Within LDA, alpha-Ti (P6<sub>3</sub>/mmc, No. 194) (+2.25% [0001] uniaxial strain, lateral dimensions fixed) is found to have a density of states within about 0.2 eV of the Fermi level of 1.088 states/eV per atom, a mean Fermi velocity of 2.721 10⁵ m/s, an energy relative to the unstrained cell of 5.258 meV/atom and a uniaxial stress, positive in tension of 4.267 GPa.
Sr<sub>2</sub>MgReO<sub>6</sub> (Fm-3m, No. 225) was studied in PBEsol, where its density of states within about 0.2 eV of the Fermi level equals 0.398 states/eV per atom, its spin polarisation near the Fermi level equals 56.67 % and its largest spin moment on one atom equals 0.639 μB.
Within PBEsol, a sheet of SnTaVS<sub>6</sub> is found to have a density of states within about 0.2 eV of the Fermi level of 0.538 states/eV per atom, a spin polarisation near the Fermi level of 66.23 % and a largest spin moment on one atom of 1.010 μB.
TiTaNb<sub>2</sub> (Pmmm, No. 47) was studied in LDA, where its density of states within about 0.2 eV of the Fermi level equals 1.581 states/eV per atom and its mean Fermi velocity equals 4.212 10⁵ m/s.
Within PBEsol, NbMoN<sub>2</sub> (P-6m2, No. 187) (5 GPa) is found to have a density of states within about 0.2 eV of the Fermi level of 0.380 states/eV per atom.
Within AM05, Mo<sub>2</sub>TiNbN<sub>4</sub> (Pmmm, No. 47) is found to have a density of states within about 0.2 eV of the Fermi level of 0.589 states/eV per atom.
HfSTe (P-3m1, No. 164) (with the lattice vectors of MoSTe) was studied in vdW-DF, where its density of states within about 0.2 eV of the Fermi level equals 0.886 states/eV per atom.
Within PBE, Mn<sub>3</sub>Fe<sub>3</sub>Sn<sub>2</sub>N<sub>2</sub> (P-4m2, No. 115) (+1.6% (100) biaxial strain, out-of-plane dimension fixed) is found to have a density of states within about 0.2 eV of the Fermi level of 0.838 states/eV per atom, a spin polarisation near the Fermi level of -16.46 %, a largest spin moment on one atom of 2.504 μB, an energy relative to the unstrained cell of 5.190 meV/atom and a mean in-plane stress, positive in tension of 4.707 GPa.